r2SCAN run on amorphous mixed oxide of indium, gallium and zinc in the atomic proportions 1:1:2, Zn atom (neighbours O at 1.97, 1.98 and 2.01 Å; nearest metal Zn at 2.74 Å; 1.86 Å from the defect) with the most spin in its sphere at an O vacancy (charge +1; the missing O was bonded to 1 In, 1 Ga and 2 Zn; nearest metals Zn at 1.9 Å, Zn at 1.9 Å, In at 2.2 Å, Ga at 2.9 Å and Ga at 3.6 Å) (remark: not checked against measurements; a learned potential made the glass; it may ionize in a larger cell; the isotropic part lacks core polarization; this form is never the stable one in HSE06) finished: isotropic HFCC of ⁶⁷Zn = 241 MHz, smallest-magnitude principal component of the zinc-67 hyperfine interaction = 230 MHz, ⁶⁷Zn hyperfine coupling A_yy (intermediate-magnitude principal value) = 234 MHz, principal ⁶⁷Zn hyperfine coupling constant of largest magnitude = 258 MHz
r2SCAN run on amorphous In-Zn oxide (In:Zn = 1:5), Zn atom (neighbours O at 1.89, 1.92 and 1.96 Å; nearest metal Zn at 2.75 Å; 1.67 Å from the defect) at an O vacancy (charge +1; the missing O was bonded to 1 In and 3 Zn; nearest metals Zn at 1.3 Å, Zn at 1.7 Å, Zn at 2.3 Å, In at 2.6 Å and Zn at 3.3 Å) (remark: not checked against measurements; a learned potential made the glass; it may ionize in a larger cell; the isotropic part lacks core polarization; this form is never the stable one in HSE06) finished: isotropic HFCC of ⁶⁷Zn = 187 MHz, smallest-magnitude principal component of the zinc-67 hyperfine interaction = 177 MHz, ⁶⁷Zn hyperfine coupling A_yy (intermediate-magnitude principal value) = 178 MHz, principal ⁶⁷Zn hyperfine coupling constant of largest magnitude = 207 MHz
r2SCAN run on amorphous InGaZnO4, Zn atom (neighbours O at 1.91, 2.10, 2.13, 2.16 and 2.18 Å; nearest metal Ga at 2.81 Å; 2.59 Å from the defect) at interstitial H (charge 0; as H on metal; nearest metals Zn at 2.0 Å, Ga at 2.3 Å, Ga at 2.5 Å, Zn at 2.6 Å and Zn at 2.7 Å) (remark: a learned potential made the glass; the structure isn't a minimum in HSE06; the isotropic part lacks core polarization; this form is never the stable one in HSE06) finished: isotropic HFCC of ⁶⁷Zn = -10.0 MHz, smallest-magnitude principal component of the zinc-67 hyperfine interaction = -9.3 MHz, ⁶⁷Zn hyperfine coupling A_yy (intermediate-magnitude principal value) = -9.9 MHz, principal ⁶⁷Zn hyperfine coupling constant of largest magnitude = -10.7 MHz
r2SCAN run on amorphous mixed oxide of indium, gallium and zinc in the atomic proportions 1:1:4, Zn atom (neighbours O at 2.02, 2.02, 2.02 and 2.02 Å; nearest metal Zn at 2.83 Å; 4.18 Å from the defect) at interstitial H (charge 0; as H on metal; nearest metals Zn at 1.8 Å, Zn at 1.9 Å, Zn at 2.9 Å, Zn at 2.9 Å and Ga at 3.2 Å) (remark: a learned potential made the glass; the isotropic part lacks core polarization; this form is never the stable one in HSE06) finished: isotropic HFCC of ⁶⁷Zn = -5.0 MHz, smallest-magnitude principal component of the zinc-67 hyperfine interaction = -4.6 MHz, ⁶⁷Zn hyperfine coupling A_yy (intermediate-magnitude principal value) = -4.8 MHz, principal ⁶⁷Zn hyperfine coupling constant of largest magnitude = -5.7 MHz
HSE06 on r²SCAN geometries run on amorphous mixed oxide of indium, gallium and zinc in the atomic proportions 1:3:6, Zn atom (neighbours O at 1.92, 1.95 and 2.00 Å; nearest metal Zn at 2.93 Å; 1.85 Å from the defect) at an O vacancy (charge +1; the missing O was bonded to 1 Ga and 3 Zn; nearest metals Ga at 1.8 Å, Zn at 1.9 Å, Zn at 2.1 Å, Zn at 2.6 Å and Zn at 3.3 Å) (remark: not checked against measurements; a learned potential made the glass; the isotropic part lacks core polarization; this form is never the stable one in HSE06) finished: isotropic HFCC of ⁶⁷Zn = 139 MHz, smallest-magnitude principal component of the zinc-67 hyperfine interaction = 130 MHz, ⁶⁷Zn hyperfine coupling A_yy (intermediate-magnitude principal value) = 133 MHz, principal ⁶⁷Zn hyperfine coupling constant of largest magnitude = 155 MHz
r2SCAN run on amorphous mixed oxide of indium, gallium and zinc in the atomic proportions 1:3:2, Zn atom (neighbours O at 1.89, 1.97 and 2.01 Å; nearest metal In at 2.77 Å; 4.78 Å from the defect) with the most spin in its sphere at an O vacancy holding one H (charge 0; as H on metal; the missing O was bonded to 1 In, 1 Ga and 2 Zn; nearest metals Ga at 1.6 Å, Zn at 1.9 Å, In at 2.6 Å, Zn at 2.6 Å and Zn at 3.6 Å) (remark: not checked against measurements; a learned potential made the glass; it may ionize in a larger cell; the isotropic part lacks core polarization; this form is never the stable one in HSE06) finished: isotropic HFCC of ⁶⁷Zn = 384 MHz, smallest-magnitude principal component of the zinc-67 hyperfine interaction = 372 MHz, ⁶⁷Zn hyperfine coupling A_yy (intermediate-magnitude principal value) = 375 MHz, principal ⁶⁷Zn hyperfine coupling constant of largest magnitude = 406 MHz
HSE06 on r²SCAN geometries run on amorphous mixed oxide of indium, gallium and zinc in the atomic proportions 3:1:2, Zn atom (neighbours O at 1.95, 1.99, 2.03 and 2.06 Å; H at 1.72 Å; nearest metal Zn at 2.84 Å; 1.72 Å from the defect) at interstitial H (charge 0; as H on metal; nearest metals Zn at 1.7 Å, Zn at 1.9 Å, Zn at 2.7 Å, In at 3.0 Å and Zn at 3.1 Å) (remark: a learned potential made the glass; the structure isn't a minimum in HSE06; the isotropic part lacks core polarization; this form is never the stable one in HSE06) finished: isotropic HFCC of ⁶⁷Zn = -2.0 MHz, smallest-magnitude principal component of the zinc-67 hyperfine interaction = -7.3 MHz, ⁶⁷Zn hyperfine coupling A_yy (intermediate-magnitude principal value) = -15.6 MHz, principal ⁶⁷Zn hyperfine coupling constant of largest magnitude = 17.0 MHz
r2SCAN run on amorphous mixed oxide of indium, gallium and zinc in the atomic proportions 1:2:1, Zn atom (neighbours O at 1.96, 1.96, 1.99 and 2.07 Å; nearest metal Ga at 3.00 Å; 4.67 Å from the defect) at an O vacancy (charge +1; the missing O was bonded to 1 In and 2 Ga; nearest metals Ga at 1.8 Å, Ga at 2.3 Å, In at 3.3 Å, In at 3.3 Å and Ga at 3.5 Å) (remark: not checked against measurements; a learned potential made the glass; the isotropic part lacks core polarization; this form is never the stable one in HSE06) finished: isotropic HFCC of ⁶⁷Zn = 24.0 MHz, smallest-magnitude principal component of the zinc-67 hyperfine interaction = 23.1 MHz, ⁶⁷Zn hyperfine coupling A_yy (intermediate-magnitude principal value) = 23.4 MHz, principal ⁶⁷Zn hyperfine coupling constant of largest magnitude = 25.5 MHz
LAK on r²SCAN geometries run on amorphous indium zinc oxide with an atomic In:Zn ratio of 1:2, Zn atom (neighbours O at 1.92, 1.96, 1.96 and 2.07 Å; H at 1.79 Å; nearest metal Zn at 2.93 Å; 1.79 Å from the defect) at interstitial H (charge 0; as H on metal; nearest metals Zn at 1.7 Å, Zn at 1.8 Å, In at 2.3 Å, In at 2.7 Å and Zn at 3.5 Å) (remark: a learned potential made the glass; the isotropic part lacks core polarization; this form is never the stable one in HSE06) finished: isotropic HFCC of ⁶⁷Zn = -41.9 MHz, smallest-magnitude principal component of the zinc-67 hyperfine interaction = -29.2 MHz, ⁶⁷Zn hyperfine coupling A_yy (intermediate-magnitude principal value) = -40.9 MHz, principal ⁶⁷Zn hyperfine coupling constant of largest magnitude = -55.6 MHz
r2SCAN run on amorphous mixed oxide of indium, gallium and zinc in the atomic proportions 2:3:1, Zn atom (neighbours O at 1.91, 1.97, 2.03, 2.09 and 2.47 Å; nearest metal In at 2.91 Å; 4.85 Å from the defect) at an O vacancy (charge +1; the missing O was bonded to 2 In and 1 Ga; nearest metals In at 1.7 Å, Ga at 1.8 Å, In at 2.5 Å, Ga at 2.9 Å and Zn at 3.0 Å) (remark: not checked against measurements; a learned potential made the glass; the isotropic part lacks core polarization; this form is never the stable one in HSE06) finished: isotropic HFCC of ⁶⁷Zn = 15.1 MHz, smallest-magnitude principal component of the zinc-67 hyperfine interaction = 14.0 MHz, ⁶⁷Zn hyperfine coupling A_yy (intermediate-magnitude principal value) = 14.4 MHz, principal ⁶⁷Zn hyperfine coupling constant of largest magnitude = 16.9 MHz
HSE06 on r²SCAN geometries run on amorphous gallium zinc oxide with an atomic Ga:Zn ratio of 1:1, Zn atom (neighbours O at 1.87, 1.92 and 1.97 Å; nearest metal Ga at 2.90 Å; 2.08 Å from the defect) at an O vacancy (charge +1; the missing O was bonded to 1 Ga and 2 Zn; nearest metals Ga at 1.8 Å, Zn at 2.1 Å, Zn at 2.2 Å, Ga at 2.9 Å and Ga at 3.3 Å) (remark: not checked against measurements; a learned potential made the glass; the isotropic part lacks core polarization; this form is never the stable one in HSE06) finished: isotropic HFCC of ⁶⁷Zn = 172 MHz, smallest-magnitude principal component of the zinc-67 hyperfine interaction = 163 MHz, ⁶⁷Zn hyperfine coupling A_yy (intermediate-magnitude principal value) = 165 MHz, principal ⁶⁷Zn hyperfine coupling constant of largest magnitude = 189 MHz
r2SCAN run on amorphous Ga-Zn oxide (Ga:Zn = 1:2), Zn atom (neighbours O at 2.00, 2.01, 2.01 and 2.02 Å; nearest metal Zn at 3.09 Å; 4.97 Å from the defect) at an O vacancy (charge +1; the missing O was bonded to 1 Ga and 3 Zn; nearest metals Ga at 1.7 Å, Zn at 1.8 Å, Zn at 2.6 Å, Zn at 2.6 Å and Zn at 3.5 Å) (remark: not checked against measurements; a learned potential made the glass; the isotropic part lacks core polarization; this form is never the stable one in HSE06) finished: isotropic HFCC of ⁶⁷Zn = 12.5 MHz, smallest-magnitude principal component of the zinc-67 hyperfine interaction = 11.6 MHz, ⁶⁷Zn hyperfine coupling A_yy (intermediate-magnitude principal value) = 11.9 MHz, principal ⁶⁷Zn hyperfine coupling constant of largest magnitude = 14.0 MHz
LAK on r²SCAN geometries run on amorphous gallium zinc oxide with an atomic Ga:Zn ratio of 1:5, Zn atom (neighbours O at 1.89, 1.91 and 1.92 Å; H at 1.83 Å; nearest metal Zn at 2.69 Å; 1.83 Å from the defect) at interstitial H (charge 0; as H on metal; nearest metals Zn at 1.8 Å, Zn at 1.8 Å, Zn at 2.6 Å, Zn at 2.7 Å and Zn at 3.1 Å) (remark: a learned potential made the glass; the structure isn't a minimum in HSE06; the isotropic part lacks core polarization; this form is never the stable one in HSE06) finished: isotropic HFCC of ⁶⁷Zn = -32.4 MHz, smallest-magnitude principal component of the zinc-67 hyperfine interaction = -19.3 MHz, ⁶⁷Zn hyperfine coupling A_yy (intermediate-magnitude principal value) = -36.6 MHz, principal ⁶⁷Zn hyperfine coupling constant of largest magnitude = -41.4 MHz
HSE06 on r²SCAN geometries run on amorphous mixed oxide of indium, gallium and zinc in the atomic proportions 2:1:2, Zn atom (neighbours O at 2.03, 2.05, 2.06 and 2.09 Å; nearest metal In at 2.97 Å; 2.15 Å from the defect) at an O vacancy (charge +1; the missing O was bonded to 2 Ga and 1 Zn; nearest metals Ga at 1.6 Å, Zn at 2.2 Å, Ga at 2.7 Å, Zn at 2.9 Å and Ga at 3.4 Å) (remark: not checked against measurements; a learned potential made the glass; the isotropic part lacks core polarization; this form is never the stable one in HSE06) finished: isotropic HFCC of ⁶⁷Zn = 43.7 MHz, smallest-magnitude principal component of the zinc-67 hyperfine interaction = 38.7 MHz, ⁶⁷Zn hyperfine coupling A_yy (intermediate-magnitude principal value) = 41.3 MHz, principal ⁶⁷Zn hyperfine coupling constant of largest magnitude = 51.1 MHz
r2SCAN run on amorphous indium zinc oxide with an atomic In:Zn ratio of 2:1, Zn atom (neighbours O at 1.97, 1.97, 1.98, 2.17 and 2.27 Å; nearest metal Zn at 2.99 Å; 2.39 Å from the defect) at interstitial H (charge 0; as H on metal; nearest metals Zn at 1.7 Å, Zn at 2.4 Å, In at 2.8 Å, In at 3.1 Å and Zn at 3.2 Å) (remark: a learned potential made the glass; the structure isn't a minimum in HSE06; the isotropic part lacks core polarization; this form is never the stable one in HSE06) finished: isotropic HFCC of ⁶⁷Zn = -12.5 MHz, smallest-magnitude principal component of the zinc-67 hyperfine interaction = -11.6 MHz, ⁶⁷Zn hyperfine coupling A_yy (intermediate-magnitude principal value) = -12.8 MHz, principal ⁶⁷Zn hyperfine coupling constant of largest magnitude = -13.2 MHz
HSE06 on r²SCAN geometries run on amorphous mixed oxide of indium, gallium and zinc in the atomic proportions 5:1:6, Zn atom (neighbours O at 1.95, 2.07 and 2.17 Å; H at 1.65 Å; nearest metal Zn at 2.80 Å; 1.65 Å from the defect) at an O vacancy holding one H (charge 0; as H on metal; the missing O was bonded to 1 In and 3 Zn; nearest metals Zn at 1.9 Å, Zn at 2.0 Å, In at 2.2 Å, Zn at 2.2 Å and Zn at 3.1 Å) (remark: not checked against measurements; a learned potential made the glass; it may ionize in a larger cell; the isotropic part lacks core polarization; this form is never the stable one in HSE06) finished: isotropic HFCC of ⁶⁷Zn = 122 MHz, smallest-magnitude principal component of the zinc-67 hyperfine interaction = 114 MHz, ⁶⁷Zn hyperfine coupling A_yy (intermediate-magnitude principal value) = 116 MHz, principal ⁶⁷Zn hyperfine coupling constant of largest magnitude = 137 MHz